We ran PBE0+SOC on Hg4Mg3Se2Te5 (space group R3m) and found that its calculated band gap is 0.61 eV. When ordered Hg0.375Zn0.625S0.875Se0.125 (space group P3m1) is calculated with r2SCAN meta-GGA, the harmonic mean of the directional hole effective masses is 0.385 m₀.